Task: estimate the r2SCAN+SOC result for a titanium-for-niobium substitution in niobium vanadium antimonide NbVSb4 (space group Cm) (1 in 6).
Answer: DOS near EF (about ±0.4 eV) 0.350 states/eV per atom

Measurements on TiAl3 (I4/mmm) find a formation enthalpy of -145.2 kJ/mol, or -0.37622 eV/atom (from fcc Al and alpha-Ti).
Q: What does MS-PBEl give for L12 titanium trialuminide (remark: doubtful: it includes the strain energy of another functional's geometry)?
A: The formation energy per atom is -0.37 eV atom⁻¹.